DFT results

When As3Ca2MnRh4 (No. 115) is calculated with r²SCAN, the nearest-neighbour bond length d(Rh–As) is 2.39 Å, the nearest-neighbour bond length d(Mn–Rh) is 2.48 Å and the nearest-neighbour bond length d(Ca–As) is 3.15 Å.
We ran r²SCAN+rVV10 on CsTl2Br4 (Cmcm) and found that its nearest-neighbour bond length d(Tl–Br) is 2.96 Å and its nearest-neighbour bond length d(Cs–Br) is 3.62 Å.
When BiCaF6Na (No. 143) is calculated with r²SCAN, the nearest-neighbour bond length d(Na–F) is 2.31 Å, the nearest-neighbour bond length d(Bi–F) is 2.36 Å and the nearest-neighbour bond length d(Ca–F) is 2.37 Å.
We ran r²SCAN on CoFeAlSe4 (P4122) and found that its nearest-neighbour bond length d(Co–Se) is 2.40 Å, its nearest-neighbour bond length d(Fe–Se) is 2.42 Å and its nearest-neighbour bond length d(Al–Se) is 2.54 Å.
We ran r²SCAN on CuMgO10Si4 (No. 130) and found that its nearest-neighbour bond length d(Si–O) is 1.60 Å, its nearest-neighbour bond length d(Cu–O) is 1.95 Å and its nearest-neighbour bond length d(Mg–O) is 2.13 Å.
We ran r²SCAN+rVV10 on C6H4N6 (P21/c) and found that its nearest-neighbour bond length d(C–H) is 1.08 Å, its distance between nearest nitrogen atoms is 1.13 Å and its distance between nearest carbon atoms is 1.39 Å.
When TaBr2F2 (Immm) is calculated with r²SCAN+rVV10, the nearest-neighbour bond length d(Ta–F) is 1.88 Å and the nearest-neighbour bond length d(Ta–Br) is 2.56 Å.
We ran r²SCAN on AuNbTa2 (No. 123) and found that its nearest-neighbour bond length d(Ta–Nb) is 2.82 Å and its nearest-neighbour bond length d(Ta–Au) is 2.89 Å.